{"formula": "P substituting for Si at the (011) twin boundary in C54 TiSi2", "case": "one solute atom per 1.13 nm², with a the shortest axis and c the longest", "xc": "RPBE", "remark": "not checked against measurements", "segregation energy at the most stable site, relative to a substitutional site in bulk TiSi2 (negative = favorable segregation) [eV]": 0.03}